Hf5CrSb2 [I4/mcm] | DFT (r2SCAN) | zz component of the Cr electric-field-gradient tensor in its principal axis system -1.10 ×10²¹ V/m² | Cr quadrupolar asymmetry parameter ηQ 0.00 | unsigned quadrupole coupling constant (QCC) of Cr 3.98 MHz | frequency of the uppermost Cr NQR line 1.99 MHz | zz component of the Sb electric-field-gradient tensor in its principal axis system 14.3 ×10²¹ V/m² | Sb quadrupolar asymmetry parameter ηQ 0.79
Sr2PtAgIn4 [Amm2] | DFT (r2SCAN) | absorption cross section per unit volume of a small sphere in water from 400 to 700 nm 17 μm²/μm³ | absorption cross section per unit volume of a small sphere in water from 700 to 1350 nm 6.3 μm²/μm³